DFT results

| compound | system | method | W-site substitutional solution enthalpy of Au [eV] | ΔH_sol(Au on W site) at saturation [eV] | ΔV per Au-for-W substitution [Å3] | solute–vacancy binding energy of Au substituting for W [eV] |
|---|---|---|---|---|---|---|
| tungsten | Au at infinite dilution | r2SCAN | 2.18 | 2.18 | 1.5 | 0.89 |